Computed values

RPBE predicts that C11b WSi2 with Ru substituted on Si sites at the (114)[1-10] symmetric tilt grain boundary (solute concentration at the boundary of 1 atom/0.82 nm²) (remark: not checked against measurements; the fracture surfaces are metastable) has a Rice-Wang strengthening energy per solute atom (positive = strengthening, negative = embrittling), solute left at its as-cleaved site of 1.29 eV.